Simulation summary

According to LAK, LuTiO$_{2}$S (space group P4/mmm, tetragonal) has a density of states within about 0.2 eV of the Fermi energy of 0.318 states/eV per atom. At the SevenNet-0 (machine-learned potential) level, InGaSb2 (space group P3m1) (-2% biaxial strain in the (0001) plane) shows a strain energy per atom of 4.795 meV per atom and an average in-plane normal stress (+ tensile, − compressive) of -1.198 GPa.